compound & case & method & remark & result \\
\hline
amorphous In-Ga-Zn oxide (In:Ga:Zn = 5:1:6) & O atom (bonded to 1 In and 2 Zn; to 1 In and 3 Zn without the defect; 2.69 Å from the defect) at an O vacancy holding one H (charge +1; as H on metal; the missing O was bonded to 2 In and 1 Ga; nearest metals Ga at 1.8 Å, In at 2.5 Å, In at 2.5 Å, Zn at 3.2 Å and In at 3.6 Å) & LAK on r²SCAN geometries & such values missed their lab check; a learned potential made the glass & ¹⁷O quadrupole coupling constant (C_Q) 4.23 MHz \\
non-crystalline In-Ga oxide of metal composition In:Ga = 2:1 & O atom (bonded to 2 In and 1 Ga; 3.16 Å from the defect) at an O vacancy (charge 0; the missing O was bonded to 1 In and 2 Ga; nearest metals Ga at 1.7 Å, Ga at 2.0 Å, In at 2.4 Å, In at 2.9 Å and Ga at 3.7 Å) & DFT-r2SCAN & such values missed their lab check; a learned potential made the glass; it may ionize in a larger cell & ¹⁷O quadrupole coupling constant (C_Q) 3.92 MHz; electric-field-gradient (EFG) asymmetry η 0.56 \\
amorphous InGaZnO4 of low density (5.24 g/cm³) & O atom (bonded to 2 Ga and 1 Zn; 3.87 Å from the defect) at an O vacancy with one H 4.2 Å away (charge -1; as H on metal; the missing O was bonded to 2 In and 1 Zn; the metals nearest to the vacant site are In at 1.6 Å, In at 1.8 Å, Zn at 2.2 Å, Zn at 2.6 Å and In at 3.4 Å) & HSE06 on r²SCAN geometries & such values missed their lab check; a learned potential made the glass; metals trap two of the electrons, and in HSE06 such forms are almost never as stable as charge +1; the sign means little, as η is near 1 & ¹⁷O quadrupole coupling constant (C_Q) -4.07 MHz \\
amorphous In-Ga-Zn oxide (In:Ga:Zn = 3:2:1) & O atom (bonded to 2 In and 1 Ga; 2.98 Å from the defect) at an O vacancy (charge 0; the missing O was bonded to 1 In, 1 Ga and 1 Zn; nearest metals Zn at 1.5 Å, Ga at 1.7 Å, In at 2.5 Å, In at 3.1 Å and Ga at 3.4 Å) & DFT-r2SCAN & such values missed their lab check; a learned potential made the glass & ¹⁷O quadrupole coupling constant (C_Q) 4.84 MHz; electric-field-gradient (EFG) asymmetry η 0.46 \\
amorphous In-Ga-Zn-O (In:Ga:Zn = 1:3:6) & O atom (bonded to 2 Ga and 1 Zn; 2.75 Å from the defect) at interstitial H (charge +1; as a hydroxyl; nearest metals Ga at 2.4 Å, Ga at 2.5 Å, Zn at 2.8 Å, In at 3.4 Å and Zn at 3.5 Å) & HSE06 on r²SCAN geometries & such values missed their lab check; a learned potential made the glass & ¹⁷O quadrupole coupling constant (C_Q) 5.30 MHz \\
amorphous In-Ga-Zn oxide (In:Ga:Zn = 10:1:1) & O atom (bonded to 3 In and 1 Zn; 2.80 Å from the defect) at an O vacancy holding two H (charge +2; as one H on metal and a hydroxyl; the missing O was bonded to 3 In and 1 Ga; nearest metals Ga at 1.8 Å, In at 2.2 Å, In at 2.5 Å, In at 2.8 Å and In at 3.6 Å) & LAK on r²SCAN geometries & such values missed their lab check; a learned potential made the glass; includes a lasting rearrangement of the glass & ¹⁷O quadrupole coupling constant (C_Q) 3.35 MHz \\
amorphous In-Ga-Zn-O (In:Ga:Zn = 2:1:2) & O atom (bonded to 2 In and 1 Ga; 3.10 Å from the defect) at an O vacancy holding two H (charge +2; as one H on metal and a hydroxyl; the missing O was bonded to 1 In, 1 Ga and 1 Zn; nearest metals Ga at 1.7 Å, In at 2.3 Å, Zn at 2.4 Å, In at 3.3 Å and Zn at 3.4 Å) & DFT-r2SCAN & such values missed their lab check; a learned potential made the glass & ¹⁷O quadrupole coupling constant (C_Q) 5.16 MHz; electric-field-gradient (EFG) asymmetry η 0.29 \\
non-crystalline Ga-Zn oxide of metal composition Ga:Zn = 2:1 & O atom (bonded to 2 Ga and 1 Zn; 2.20 Å from the defect) at interstitial H (charge -1; as a hydroxyl; nearest metals Ga at 2.5 Å, Zn at 2.5 Å, Zn at 2.5 Å, Ga at 3.0 Å and Ga at 3.0 Å) & LAK on r²SCAN geometries & such values missed their lab check; a learned potential made the glass; metals trap two of the electrons; includes a lasting rearrangement of the glass & ¹⁷O quadrupole coupling constant (C_Q) 5.98 MHz \\